Task: estimate the r2SCAN shifted to the HSE06 gap result for ZnLi2SiO4 in Pmn21.
Answer: n(0) 1.66, ε_inf 2.74, refractive index n (λ = 589 nm) 1.67, Δn(λ → ∞) 0.021, birefringence Δn at 589 nm 0.023 and Abbe value 63

Task: estimate the r2SCAN+U shifted to the HSE06 gap result for CrCoNaF6 in P-31c.
Answer: n(0) 1.49, ε_inf 2.23, refractive index n (λ = 589 nm) 1.50, Δn(λ → ∞) 0.043, birefringence Δn at 589 nm 0.046 and Abbe value 61

Task: estimate the r2SCAN+rVV10 shifted to the HSE06 gap result for TmNd2K3Se6 in C2/m.
Answer: n(0) 2.29, ε_inf 5.23, refractive index n (λ = 589 nm) 2.44, Δn(λ → ∞) 0.135, birefringence Δn at 589 nm 0.188 and Abbe value 10

Q: What does r2SCAN shifted to the HSE06 gap give for K3PuB2O6 in C2/m?
A: The n(0) is 1.66, the ε_inf is 2.75, the refractive index n (λ = 589 nm) is 1.68, the Δn(λ → ∞) is 0.042, the birefringence Δn at 589 nm is 0.047 and the Abbe value is 35.

Task: estimate the r2SCAN shifted to the HSE06 gap result for Sr2(SO3)(SO4) in Cm.
Answer: n(0) 1.64, ε_inf 2.70, refractive index n (λ = 589 nm) 1.66, Δn(λ → ∞) 0.064, birefringence Δn at 589 nm 0.068 and Abbe value 61

Task: estimate the r2SCAN shifted to the HSE06 gap result for VCu3Te3Se in R3m.
Answer: n(0) 3.20, ε_inf 10.2, refractive index n (λ = 589 nm) 4.42, Δn(λ → ∞) 0.106, birefringence Δn at 589 nm 0.362 and direct optical absorption onset E_onset at 1 μm⁻¹ 1.72 eV

Q: What does r2SCAN+U shifted to the HSE06 gap give for FeBa3F9 in Pnma?
A: The n(0) is 1.54, the ε_inf is 2.36, the refractive index n (λ = 589 nm) is 1.55, the Δn(λ → ∞) is 0.013, the birefringence Δn at 589 nm is 0.014 and the Abbe value is 71.

Task: estimate the r2SCAN shifted to the HSE06 gap result for ZnNa3H5 in I4/mcm.
Answer: n(0) 1.77, ε_inf 3.12, refractive index n (λ = 589 nm) 1.82, Δn(λ → ∞) 0.016, birefringence Δn at 589 nm 0.017 and Abbe value 21